Simulation summary

crystal, symmetry, system, functional, DOS within ~0.2 eV of EF [states/eV per atom], average vF [10⁵ m/s]
N1 Sr2, R-3m, on the lattice of Ba2N, r²SCAN+rVV10, 0.282, 5.398